First-principles data

corundum (Al2O3), C substitutional on O complexed with a C substitutional on O, charge 0, spin 1, about C1 symmetry, nucleus: Al with 5 O at 1.86 to 2.01 Å and 1 C at 1.98 Å, 1.98 Å from the atom with the most spin, mean of 2 alike
functional: DD-PBE0 on HSE06 geometries
aluminum-27 nuclear quadrupole coupling eQV_zz/h: -7.55 MHz
net spin within the atom's Voronoi cell: 0.067 electrons

2H-AlN, B substitutional on Al complexed with a Zr substitutional on Al, charge -1, spin 1, about Cs symmetry, nucleus: Al with 4 N at 1.87 to 1.90 Å, 5.39 Å from the atom with the most spin, mean of 2 alike
functional: r2SCAN on HSE06 geometries
remark: sensitive to the k-mesh
aluminum-27 nuclear quadrupole coupling eQV_zz/h: 2.08 MHz
net spin within the atom's Voronoi cell: 0.010 electrons

HfO2 (space group Pca21), Al on Hf's site next to Sc on Hf's site, charge -1, spin 1/2, about C1 symmetry, nucleus: Al with 6 O at 1.91 to 2.03 Å, part of the defect, 1.91 Å from the atom with the most spin
functional: PBEsol on HSE06 geometries
remark: this charge is never the stable one; the electron may be partly the host's own
aluminum-27 nuclear quadrupole coupling eQV_zz/h: -4.58 MHz
net spin within the atom's Voronoi cell: -0.007 electrons

monoclinic ZrO2 (space group P21/c), Al on Zr's site next to Cl on O's site, charge -1, spin 1/2, on the O site with 3 Zr at a mean 2.09 Å, about C1 symmetry, nucleus: Al with 5 O at 1.82 to 2.03 Å and 1 Cl at 2.33 Å, part of the defect, 4.64 Å from the atom with the most spin
functional: HSE06
remark: the sign means little, as η is near 1
aluminum-27 nuclear quadrupole coupling eQV_zz/h: -4.07 MHz
quadrupolar asymmetry parameter ηQ: 0.98

cubic diamond (C), Al at a substitutional site complexed with Be at a substitutional site, charge +1, spin 1, about C3v symmetry, nucleus: Al with 1 Be at 1.94 Å and 6 C at 1.96 to 2.14 Å, part of the defect, 1.96 Å from the atom with the most spin
functional: PBEsol on HSE06 geometries
aluminum-27 nuclear quadrupole coupling eQV_zz/h: -4.98 MHz
net spin within the atom's Voronoi cell: 0.086 electrons